Simulation summary

[hybrid DFT (HSE06)] monoclinic ordered Ba2CdAs1.5P0.5 (space group Cm): energy of mixing from Ba2CdAs2 and Ba2CdP2 in the Ibam structure = 1.271 meV/atom